Task: estimate the PBE+D3(BJ) result for hexagonal GaAuSeTe in P-6m2 (with the lattice vectors of InGaSeTe).
Answer: mean nearest-neighbour distance 2.571 Å and ⟨dNN⟩ (Au site, 4-fold coordination) 2.658 Å

Q: What does DFT-LDA give for CaNb2O6 in Pbcn (+1.5% biaxial strain in the (001) plane, other dimensions held)?
A: The mean nearest-neighbour distance is 1.910 Å, the shortest O–neighbor distance in the first coordination shell is 1.788 Å and the longest O bond length in the first coordination shell is 2.057 Å.

Task: estimate the GGA-PBE result for Sr2HfRuO6 in P4/mmm (-2.4% biaxial strain in the (100) plane, other dimensions held).
Answer: mean nearest-neighbour distance 2.137 Å, shortest Sr–neighbor distance in the first coordination shell 2.792 Å and longest Sr bond length in the first coordination shell 2.861 Å

Task: estimate the r²SCAN result for hexagonal PbV3 in P6_3/mmc ((0001) in-plane biaxial strain of +1%, no out-of-plane cell relaxation).
Answer: mean nearest-neighbour distance 2.605 Å, shortest V–neighbor distance in the first coordination shell 2.505 Å and longest V bond length in the first coordination shell 3.282 Å

Task: estimate the PBE+D3(BJ) result for W2S3Se in Cm (+2% biaxial strain in the (100) plane, other dimensions held).
Answer: mean nearest-neighbour distance 2.441 Å, shortest S–neighbor distance in the first coordination shell 2.415 Å and longest S bond length in the first coordination shell 2.428 Å

Task: estimate the DFT-LDA result for rhombohedral NaFeO2 (sodium ferrite) in R-3m ([0001] axis strained by +1.6%, remaining dimensions unchanged).
Answer: mean nearest-neighbour distance 2.013 Å, shortest Fe–neighbor distance in the first coordination shell 1.919 Å and longest Fe bond length in the first coordination shell 1.919 Å

Task: estimate the GGA-PBE result for tetragonal CuAg2Mo2 in I4mm (applied [100]–[001] shear of +6.75%).
Answer: mean nearest-neighbour distance 2.672 Å, shortest Cu–neighbor distance in the first coordination shell 2.642 Å and longest Cu bond length in the first coordination shell 2.887 Å

Task: estimate the GGA-PBEsol result for a two-dimensional structure of VHf2S6.
Answer: mean nearest-neighbour distance 2.443 Å, thickness t measured between outermost atomic centres 2.986 Å, length of lattice vector a 3.475 Å, cell parameter along the b axis 18.05 Å and ⟨dNN⟩ (V site, 6-fold coordination) 2.394 Å

Q: What does rev-vdW-DF2 give for tetragonal FeSe (iron selenide) in P4/nmm ((001) in-plane biaxial strain of -1.5%, no out-of-plane cell relaxation) (remark: doubtful)?
A: The mean nearest-neighbour distance is 2.296 Å, the shortest Se–neighbor distance in the first coordination shell is 2.296 Å and the longest Se bond length in the first coordination shell is 2.296 Å.

Q: What does GGA-PBEsol give for NaLiNb2O6 in R3 (+2.25% shear strain between [0001] and [11-20])?
A: The mean nearest-neighbour distance is 1.950 Å, the shortest O–neighbor distance in the first coordination shell is 1.869 Å and the longest O bond length in the first coordination shell is 2.307 Å.

Q: What does GGA-PBEsol give for tetragonal Al5As4Sb in I-4m2 ((001) in-plane biaxial strain of +1%, no out-of-plane cell relaxation)?
A: The mean nearest-neighbour distance is 2.506 Å, the shortest Al–neighbor distance in the first coordination shell is 2.491 Å and the longest Al bond length in the first coordination shell is 2.632 Å.

Task: estimate the GGA-PBEsol result for monoclinic Ni3GeSi2 in P2_1/m ((001) in-plane biaxial strain of +2%, no out-of-plane cell relaxation).
Answer: mean nearest-neighbour distance 2.366 Å, shortest Ge–neighbor distance in the first coordination shell 2.378 Å and longest Ge bond length in the first coordination shell 2.767 Å

Q: What does GGA-PBEsol give for a two-dimensional structure of SnS2 (tin disulfide) (uniaxial Δa/a0 = +4% at fixed transverse dimensions, with a the shortest lattice vector)?
A: The mean nearest-neighbour distance is 2.554 Å, the thickness t measured between outermost atomic centres is 2.897 Å, the shortest Sn–neighbor distance in the first coordination shell is 2.554 Å and the longest Sn bond length in the first coordination shell is 2.605 Å.

Task: estimate the GGA-PBE result for GeSi5N8 in Pm (+1.12% shear strain between [001] and [010]).
Answer: mean nearest-neighbour distance 1.749 Å, shortest Si–neighbor distance in the first coordination shell 1.724 Å and longest Si bond length in the first coordination shell 1.768 Å

Q: What does GGA-PBEsol give for Cd3SeTe2 in Imm2 (+2.25% biaxial strain in the (001) plane, other dimensions held)?
A: The mean nearest-neighbour distance is 2.738 Å, the shortest Se–neighbor distance in the first coordination shell is 2.678 Å and the longest Se bond length in the first coordination shell is 2.718 Å.

Q: What does GGA-PBE give for a two-dimensional structure of Sb2S3 (antimony trisulfide) (under an in-plane biaxial strain of +1.6%)?
A: The mean nearest-neighbour distance is 2.518 Å, the thickness t measured between outermost atomic centres is 6.522 Å, the shortest Sb–neighbor distance in the first coordination shell is 2.491 Å and the longest Sb bond length in the first coordination shell is 2.808 Å.

Task: estimate the GGA-PBE result for GeSiO4 in F-43m (on the lattice of HfSiO4).
Answer: mean nearest-neighbour distance 1.742 Å and ⟨dNN⟩ (Ge site, 4-fold coordination) 1.860 Å

Q: What does GGA-PBE give for WTi3O8 in C2/m (+2.25% biaxial strain in the (010) plane, other dimensions held)?
A: The mean nearest-neighbour distance is 1.987 Å, the shortest Ti–neighbor distance in the first coordination shell is 1.974 Å and the longest Ti bond length in the first coordination shell is 2.091 Å.

Task: estimate the GGA-PBEsol result for spinel-type AlFe2O4 (applied [001]–[110] shear of +3.6%).
Answer: mean nearest-neighbour distance 1.874 Å, shortest Fe–neighbor distance in the first coordination shell 2.063 Å and longest Fe bond length in the first coordination shell 2.080 Å

Task: estimate the GGA-PBE result for monoclinic Al2InYN4 in Cm (with the lattice vectors of YInGa2N4).
Answer: mean nearest-neighbour distance 2.089 Å and ⟨dNN⟩ (Al site, 5-fold coordination) 2.141 Å

Task: estimate the GGA-PBE result for rhombohedral Al2GaIn4P7 in R3m ([11-20] axis strained by +3%, remaining dimensions unchanged).
Answer: mean nearest-neighbour distance 2.469 Å, shortest P–neighbor distance in the first coordination shell 2.380 Å and longest P bond length in the first coordination shell 2.600 Å

Task: estimate the GGA-PBE result for trigonal Sn2MgO3 in P3m1 (with the lattice vectors of MgZn2O3).
Answer: mean nearest-neighbour distance 1.978 Å and ⟨dNN⟩ (Sn site, 4-fold coordination) 2.133 Å

Q: What does GGA-PBE give for tetragonal V2CN in P4/mmm ((110) in-plane biaxial strain of -2.4%, no out-of-plane cell relaxation)?
A: The mean nearest-neighbour distance is 2.019 Å, the shortest N–neighbor distance in the first coordination shell is 2.019 Å and the longest N bond length in the first coordination shell is 2.068 Å.

Task: estimate the r²SCAN result for triclinic HgMgAg2As2S6 in P1 ([100] axis strained by +1.5%, remaining dimensions unchanged).
Answer: mean nearest-neighbour distance 2.354 Å, shortest S–neighbor distance in the first coordination shell 2.239 Å and longest S bond length in the first coordination shell 2.912 Å

Task: estimate the GGA-PBEsol result for monoclinic Al8C3Ge3 in C2/m (with the lattice vectors of Al8C3Si3).
Answer: mean nearest-neighbour distance 2.088 Å and mean first-shell distance ⟨R⟩ for the Ge site 2.468 Å

Q: What does r²SCAN give for ZrGeSi in F222 (on the lattice of TiGeSi)?
A: The mean nearest-neighbour distance is 2.563 Å and the ⟨dNN⟩ (Zr site, 10-fold coordination) is 2.735 Å.

Task: estimate the GGA-PBEsol result for rock-salt titanium nitride ([110] axis strained by +1%, remaining dimensions unchanged).
Answer: mean nearest-neighbour distance 2.102 Å, shortest N–neighbor distance in the first coordination shell 2.102 Å and longest N bond length in the first coordination shell 2.113 Å

Task: estimate the GGA-PBE result for rhombohedral GaIn2ScO6 in R3 ((0001) in-plane biaxial strain of -3.6%, no out-of-plane cell relaxation).
Answer: mean nearest-neighbour distance 1.996 Å, shortest Sc–neighbor distance in the first coordination shell 2.014 Å and longest Sc bond length in the first coordination shell 2.155 Å

Task: estimate the GGA-PBEsol result for tetragonal SnPbSeTe in P4/mmm ((001) in-plane biaxial strain of -3%, no out-of-plane cell relaxation).
Answer: mean nearest-neighbour distance 3.021 Å, shortest Sn–neighbor distance in the first coordination shell 3.021 Å and longest Sn bond length in the first coordination shell 3.099 Å

Task: estimate the GGA-PBE result for orthorhombic Sn3GeO8 in Pmmm (applied [001]–[010] shear of +0.75%).
Answer: mean nearest-neighbour distance 2.023 Å, shortest Sn–neighbor distance in the first coordination shell 2.046 Å and longest Sn bond length in the first coordination shell 2.151 Å

Q: What does GGA-PBEsol give for orthorhombic SnGe in Pmma ([100] axis strained by +1.6%, remaining dimensions unchanged)?
A: The mean nearest-neighbour distance is 2.606 Å, the shortest Sn–neighbor distance in the first coordination shell is 2.656 Å and the longest Sn bond length in the first coordination shell is 2.793 Å.

Task: estimate the rev-vdW-DF2 result for rhombohedral GaB3N2As2 in R3m (with the lattice vectors of GaB3N2P2).
Answer: mean nearest-neighbour distance 1.715 Å and mean first-shell distance ⟨R⟩ for the As site 1.946 Å